First-principles data

[DFT-r2SCAN] CuNi6Rh (Fm-3m): largest local moment = 0.78 Bohr magnetons, μ_0M_s = 0.66 T, absolute value of the spin polarization at E_F = 68 %, E(lowest non-FM order) − E(FM) = 42 meV per magnetic atom
[r²SCAN+U] Al2Ni7O10 (Pmma): largest local moment = 1.66 Bohr magnetons, μ_0M_s = 0.00 T, E(lowest non-FM order) − E(FM) = -103 meV per magnetic atom
[DFT-r2SCAN] CrGa2S4 (I-4): largest local moment = 3.32 Bohr magnetons, μ_0M_s = 0.00 T, E(lowest non-FM order) − E(FM) = -10 meV per magnetic atom
[DFT-r2SCAN] Ba9Fe3N10 (P63/m): largest local moment = 1.46 Bohr magnetons, μ_0M_s = 0.00 T, E(lowest non-FM order) − E(FM) = -13.4 meV per magnetic atom
[DFT-r2SCAN] Co4Cu18Te15 (P4mm): largest local moment = 2.02 Bohr magnetons, μ_0M_s = 0.00 T, absolute value of the spin polarization at E_F = 0.00 %, E(lowest non-FM order) − E(FM) = -9.9 meV per magnetic atom
[r²SCAN+U] AlFeO3 (R-3): largest local moment = 3.95 Bohr magnetons, μ_0M_s = 0.00 T, E(lowest non-FM order) − E(FM) = -13 meV per magnetic atom; vs experiment: AlFeO3 (orthorhombic, Pna21): saturation moment per atom = 0.08 μB (powder, approximate, spontaneous magnetization per Fe)
[r²SCAN+rVV10] V7Te10 (C2/m): largest local moment = 2.39 Bohr magnetons, μ_0M_s = 0.17 T, absolute value of the spin polarization at E_F = 53 %, E(lowest non-FM order) − E(FM) = -77 meV per magnetic atom
[r²SCAN+U+rVV10] Co7K4O14 (R3): largest local moment = 1.05 Bohr magnetons, μ_0M_s = 0.00 T, E(lowest non-FM order) − E(FM) = -7 meV per magnetic atom
[r²SCAN+U] Ba2Fe4Nd2O11 (Cmmm) (remark: 4f moments left out): largest local moment = 3.84 Bohr magnetons, μ_0M_s = 0.00 T, E(lowest non-FM order) − E(FM) = -294 meV per magnetic atom
[DFT-r2SCAN] As16In14LiMgMn (C2): largest local moment = 4.03 Bohr magnetons, μ_0M_s = 0.05 T, absolute value of the spin polarization at E_F = 61 %, E(lowest non-FM order) − E(FM) = 41 meV per magnetic atom
[r²SCAN+U] HfLa7Ni8O32 (P1) (remark: the magnetic order is undecided): largest local moment = 1.61 Bohr magnetons, μ_0M_s = 0.18 T, E(lowest non-FM order) − E(FM) = 1 meV per magnetic atom
[DFT-r2SCAN] CoCrP (P-62m): largest local moment = 2.67 Bohr magnetons, μ_0M_s = 0.00 T, absolute value of the spin polarization at E_F = 0.00 %, E(lowest non-FM order) − E(FM) = -36 meV per magnetic atom